DFT results

formula & symmetry & system & method & remark & work function [eV] \\
\hline
CuAl2Se4(101) slab & I-42m, #121 & film 19.1 angstroms in thickness & r2SCAN+SOC & - & 5.98 \\
Y5AsSb4 & I4/mmm & (110) surface, 12.1 Å film & vdW-DF3-opt1 & - & 4.23 \\
Si2Te & - & sheet & PBEsol+D3 & - & 3.81 \\
Pt5Au4 & I4/mmm & (110) surface, 12.0 Å film & DFT (PBEsol) & - & 5.61 \\
MgLaCuGa2(100) slab & I-4m2, #119 & film 4.3 angstroms in thickness & HSE06 hybrid DFT & - & 3.21 \\
ordered W0.5Mo0.5Ru3(10-11) slab & P-3m1, #164 & film 8.3 angstroms in thickness & HSEsol & - & 4.86 \\
MnCuGa(11-20) slab & P-6m2, #187 & film 6.1 angstroms in thickness & HSE06 hybrid DFT & - & 4.43 \\
Zr2Ru3PdSi3(110) slab & Amm2, #38 & film 7.1 angstroms in thickness & HSE06 hybrid DFT & - & 4.04 \\
NbV2C2 & R-3m & (11-20) surface, 7.5 Å film & DFT (PBEsol) & - & 3.73 \\
CoCuAl3(11-20) slab & R3m, #160 & film 6.8 angstroms in thickness & DFT (PBEsol) & - & 4.21 \\
NbWSnS6 & - & P substituting for S (next to 2 Nb and 1 W) in a sheet, 1 in 30 & DFT (PBEsol) & - & 5.82 \\
HfAgCuIn(110) slab & F-43m, #216 & film 13.8 angstroms in thickness & DFT-LDA & doubtful: the cells may differ in a second way, such as a distortion that only some of them made, so their differences needn't come from the stated change & 4.56 \\
YTi2Rh3(101) slab & P4/mmm, #123 & film 8.8 angstroms in thickness & DFT-LDA & - & 3.91 \\
TaNb2Al & P4/mmm & (110) surface, 9.5 Å film & HSE06 hybrid DFT & - & 4.85 \\
Fe5Ga(100) slab & Cmmm, #65 & film 7.8 angstroms in thickness & DFT (PBEsol) & - & 4.89 \\
Co5Pd3(11-20) slab & P3m1, #156 & film 5.2 angstroms in thickness & r2SCAN meta-GGA & - & 4.58 \\